Calculated properties

Task: estimate the DFT (r2SCAN) result for Al1 Cu1 Pd1 Sr1 (R3m) (remark: metallic, and in good metals electrons carry most of the heat).
Answer: B/G ratio 2.33, longitudinal sound velocity 4.22 km/s, shear wave velocity 2.21 km/s, average sound velocity 2.47 km/s, θ_Debye 263 K and amorphous limit of the lattice thermal conductivity 0.61 W/m-K

Q: What does DFT (r2SCAN) give for Ca2 Cu2 Pd1 (Immm) (remark: metallic, and in good metals electrons carry most of the heat)?
A: The B/G ratio is 2.65, the longitudinal sound velocity is 4.31 km/s, the shear wave velocity is 2.16 km/s, the average sound velocity is 2.42 km/s, the θ_Debye is 265 K and the amorphous limit of the lattice thermal conductivity is 0.65 W/m-K.

Task: estimate the r2SCAN+U result for Ba2ZrVO6 (I4/mmm).
Answer: B/G ratio 1.61, longitudinal sound velocity 6.94 km/s, shear wave velocity 4.04 km/s, average sound velocity 4.48 km/s, θ_Debye 560 K and amorphous limit of the lattice thermal conductivity 1.5 W/m-K

Task: estimate the DFT (r2SCAN) result for Al1 Ca3 Ga3 (C2/m) (remark: metallic, and in good metals electrons carry most of the heat).
Answer: B/G ratio 1.53, longitudinal sound velocity 5.02 km/s, shear wave velocity 2.97 km/s, average sound velocity 3.29 km/s, θ_Debye 338 K and amorphous limit of the lattice thermal conductivity 0.73 W/m-K